Computed values

## V_O close to the interface in SiO$_2$/Si(001) model 2, 0.8 Å from interface 1 on the Si side
hybrid DFT (HSE06) results
remark: one site in one model; shallow levels aren't counted
charge state stable for all Fermi levels in the Si band gap: 0.00 e